First-principles data

formula  case  functional  remark  result
bare Ge(001)-2×1 surface  reaction AsH3(g) → AsH2* + H* (dissociative adsorption; AsH2 goes to the Si atom and H to the Ge atom) at the two atoms of one dimer (bare Ge and bare Si), periodic surface cell, 2.56 nm²  HSE06-D3(BJ)//r2SCAN+rVV10  not checked against measurements  reactant adsorption energy (negative if bound) -1.10 eV; energy of the product relative to the separated reactants -2.08 eV
H-passivated Si(001)-(2×1)  reaction SnCl4(g) + H* → SnCl3* + HCl(g) (exchange with a surface group; the two bonds swap partners) at a surface Si atom, periodic surface cell, 2.36 nm²  RPBE//r2SCAN+rVV10  not checked against measurements  reactant adsorption energy (negative if bound) 0.39 eV
hydroxylated (101) surface of α-cristobalite SiO2, 4.9 OH nm⁻², all single silanols  reaction O-Hf(NEtMe)3* + N2H4 → O-Hf(NEtMe)2(NHNH2)* + HNEtMe (co-reactant's ligand exchange; following O-H* + Hf(NEtMe)4 → O-Hf(NEtMe)3* + HNEtMe; the grafted Hf is bonded to one O and one OH of the surface), periodic surface cell, 1.63 nm²  HSE06-D3(BJ)//r2SCAN+rVV10  not checked against measurements  reactant adsorption energy (negative if bound) -1.04 eV; energy change from the separated reactants to the separated products, at the energetically preferred site found -0.25 eV
4H-SiC(0001), with one OH on each top Si atom  etch step (*C)3Si(OH) + HBr(g) → (*C)2SiBr(OH) + *CH (HBr breaking the Si-C back bond), 0.98 nm² cell  RPBE//r2SCAN+rVV10  not checked against measurements; on the hexagonally stacked one of this polytype's two terraces  E_ads of the reactant (negative if bound) 0.05 eV; E(product) − E(separated reactants) 4.13 eV
Br-covered Ge(001)-2×1  reaction H2(g) + Br* → H* + HBr(g) (exchange with a surface group; the two bonds swap partners) at a surface Ge atom, 2.56 nm² cell  rev-vdW-DF2//r2SCAN+rVV10  not checked against measurements  reactant adsorption energy (negative if bound) -0.03 eV; reaction energy from separated reactants to separated products 0.75 eV; energy of the adsorbed products relative to the separated reactants, before desorption 0.55 eV; energy required to desorb the gaseous product 0.20 eV
hydroxylated α-Al2O3(0001), with 15.3 bridging OH per nm²  reaction O-H* + Mo(NtBu)2(NMe2)2 → O-Mo(NtBu)2(NMe2)* + HNMe2 (first ligand exchange), 1.37 nm² cell  ωB97M-V//r2SCAN+rVV10  not checked against measurements  reactant adsorption energy (negative if bound) -1.11 eV
β-Si3N4(0001) with 6.0 surface NH2 and 6.0 surface NH species per square nanometre  reaction N-H* + AlMe3 → N-AlMe2* + CH4 (first ligand exchange), periodic surface cell, 1.50 nm²  r2SCAN+rVV10  not checked against measurements  reactant adsorption energy (negative if bound) -1.48 eV; reaction energy from separated reactants to separated products -1.34 eV; energy change from the separated reactants to the separated products, at the energetically preferred site found -1.78 eV; energy of the adsorbed products relative to the separated reactants, before desorption -1.51 eV; energy required to desorb the gaseous product 0.16 eV
clean Al(111)  reaction Hf(NMe2)4 → Hf(NMe2)3* + NMe2* (dissociative adsorption), periodic surface cell, 1.10 nm²  r2SCAN+rVV10  not checked against measurements  reactant adsorption energy (negative if bound) -1.82 eV; energy of the product relative to the separated reactants -1.16 eV; ΔE_rxn from the separated reactants to the product, at the most favourable site found -1.32 eV